Cl/Si(111) with one Cl atop every surface Si atom, one impact of a neutral 25 eV Ar atom, incident along the normal, on a line that passes 1.72 Å from Cl 2.1 Å above the top and 1.72 Å from Si at the top, slab at 0 K, depths below the host's highest atom, negative above it by r2SCAN molecular dynamics (remark: one trajectory, not a mean) → distance from the projectile to its nearest atom (at 1.2 fs) 3.69 Å, distance from the projectile to its nearest atom (at 7.1 fs) 3.13 Å, distance from the projectile to its nearest atom (at 13 fs) 2.62 Å, distance from the projectile to its nearest atom (at 19.1 fs) 2.21 Å, distance from the projectile to its nearest atom (at 25.7 fs) 2.03 Å, distance from the projectile to its nearest atom (at 32.9 fs) 2.26 Å